crystal & space group & case & measured & method & remark & result \\
\hline
In2KCsI4 & P2/m & neutral In vacancy (VIn) (site 1 of 2), 32-atom supercell, referenced to the pure elements & - & r2SCAN meta-GGA & - & formation energy 1.0 eV \\
hexagonal GaYO3 & P6_3cm & Zn atom occupying a Ga lattice site (ZnGa), 1 out of 6 & - & PBEsol+U & - & cell spin magnetic moment 1.002 μB; highest spin magnetic moment among all atomic sites 0.137 μB \\
Ni3PdZr3As4 & Pm & neutral As vacancy (VAs) (next to 2 Ni, 2 Pd and 3 Zr), 33-atom host supercell & - & TM & - & density of states N(E) averaged over approximately EF ± 0.4 eV 0.485 states/eV per atom \\
La2MgCa & P4mm & - & - & HSE06 hybrid DFT & doubtful: it includes the strain energy of another functional's geometry & formation energy per atom 0.0 eV atom⁻¹ \\
SnCu2SeTe2 & Cmc2_1 & - & - & PET-OMAD-S (machine-learned potential) & - & θD from elastic constants 186.8 K \\
AlCd2AgSe4 & I-42m & neutral Se vacancy (VSe), 32-atom host supercell & - & DFT (PBEsol) & - & calculated largest eigenvalue gap in the neighborhood of the Fermi level 1.162 eV; calculated HOMO-LUMO gap 1.162 eV \\
(1 1 0) Sn2Au2CuAg surface & Cmme & t_film = 5.3 Å & - & vdW-DF-C09 & - & vacuum work function 4.6 eV \\
Pt5NiFe & Imm2 & - & - & SevenNet-0 (machine-learned potential) & - & mean atomic volume 14 Å³/atom \\
(1 0 0) V2HfP surface & Cmcm & t_film = 5.0 Å & - & HISS & - & calculated band gap Eg 0.0 eV \\
ZrNb3Al2C2 & P3m1 & B substituting for C (next to 3 Nb and 3 Zr), 1 in 8 & - & mTASK & - & density of states N(E) averaged over approximately EF ± 0.4 eV 0.309 states/eV per atom \\
Co4Ba3Ge4 & I-43m & neutral Ba vacancy (VBa), 33-atom host supercell & - & r2SCAN meta-GGA & - & mean outward displacement of first-shell atoms from the defect site -0.152 Å; greatest distance moved by any host atom 0.239 Å \\
FeIn2Se4 & I-42m & - & - & PET-OMat-S (machine-learned potential) & - & C44 21.75 GPa; polycrystalline Poisson's ratio ν (Hill average) 0.263; longitudinal acoustic velocity (polycrystalline average) 3.065 km s⁻¹; S-wave velocity of the polycrystalline material 1.739 km s⁻¹; θD from elastic constants 188.3 K \\
Ga2Al3N2P3 & P1 & - & - & r2SCAN meta-GGA & - & a-axis lattice constant 3.560 Å; lattice parameter b 4.930 Å; unit-cell parameter c 9.573 Å \\
CuC4N2H4Cl2 & C2/m & - & - & HISS & - & net spin moment 0.1 Bohr magnetons per atom \\
(0 0 1) VTaSi surface & Pnma & t_film = 3.9 Å & - & PET-OMat-S (machine-learned potential) & - & surface energy 2.7 J/m² \\
NiTi2 & Fd-3m & - & formation enthalpy = -83.68 kJ/mol, or -0.2891 eV/atom (298 K) & r2SCAN meta-GGA & - & formation energy per atom -0.3 eV atom⁻¹ \\